First-principles data

| compound | system | theory | remark | stable charge across the gap of Al0.25Ga0.75N [e] |
|---|---|---|---|---|
| interfacial N dangling bond backed by two Si and one Al, with H added, in Si$_3$N$_4$ on the polar faces of Al$_{0.25}$Ga$_{0.75}$N | 1.1 Å into amorphous Si$_3$N$_4$ from interface 1 (metal-polar Al$_{0.25}$Ga$_{0.75}$N(0001)/Si$_3$N$_4$) | HSE06 | one site in one model; shallow levels aren't counted; a lower structure may be missing | 0.00 |